Calculations on Sn₃PtS₆Se₂ (space group #156) (uniaxial strain ∥ [112̄0]: +2.4%, transverse dimensions constant) with PET-OMat-S+D3(BJ) (machine-learned potential) yield an energy relative to the unstrained cell of 4.751 meV/atom and a uniaxial stress, positive in tension of 2.815 GPa.